First-principles data

compound  space group  system  method  remark  result
WIr2In  P4/mmm  (110) surface, 16.1 Å film  OFR2  doubtful: it includes the strain energy of another functional's geometry  surface energy 2.25 J/m2
Hf₃Ti₂In  Cmmm, No. 65  (010) face, film thickness 19.8 Å  r2SCAN+SOC  -  density of states within about 0.2 eV of the Fermi level 1.379 states/eV per atom
SrPt2In3  Cmcm  (110) surface, 13.5 Å film  GGA-PBEsol  -  computed band gap 0.00 eV
Nb₂Ni  P4/nmm, No. 129  -  r2SCAN+rVV10  -  computed band gap 0.00 eV